First-principles data

[r²SCAN with HSE06 band edges] Al7 B1 N8 [Cm, #8], Pd_i defect, alloy with ordered site occupancies (remark: a lower state may be missing; less sure for a partly filled d or f shell; a charge may not be stable; an unsure finite-size correction; the host's gap may be too narrow): charge-state transition level (+4/+2) referenced to the VBM = 0.28 eV, charge-state transition level (+4/+2) under the CBM = 4.81 eV
[rev-vdW-DF2] N(CH3)2 on Al-terminated ZrAl3(110) with the ZrAl₃-type (D0₂₃) structure (remark: this method missed its lab check): energy of formation from CH4(g), NH3(g) and H2(g) = 0.26 eV
[ωB97M-V//ωB97X-D3(BJ)] gas-phase ligand exchange Ir(acac)(cod) + AlI3 → Ir(cod)I + Al(acac)I2, acac: acetylacetonate, cod: 1,5-cyclooctadiene (remark: not checked against measurements): enthalpy change of the reaction at 298 K = -93.1 kJ mol⁻¹, molar Gibbs energy change on reaction at 100 °C and a pressure of 1 bar = -99.9 kJ mol⁻¹, molar Gibbs energy change on reaction at 200 °C and a pressure of 1 bar = -101.5 kJ mol⁻¹, molar Gibbs energy change on reaction at 300 °C and a pressure of 1 bar = -103.0 kJ mol⁻¹, molar Gibbs energy change on reaction at 400 °C and a pressure of 1 bar = -104.5 kJ mol⁻¹
[ωB97M-V//r²SCAN+rVV10] fluorinated monoclinic HfO2(-111), with 18.3 F per nm², reaction HfH3* + F* + H2(g) → HfH4* + HF(g) at a top Hf atom (originally bonded to 6 F; already out on the surface, 6.3 Å from its lattice site), in a rebuilt form of the surface, 1.31 nm² cell (remark: not checked against measurements; includes a rearrangement of the surface; the last uptake includes an O atom's return to its site; the surface has many rebuilt forms, and lower ones may exist; the surface is metastable, as it has a lower form): reaction energy of ligand uptake = 1.97 eV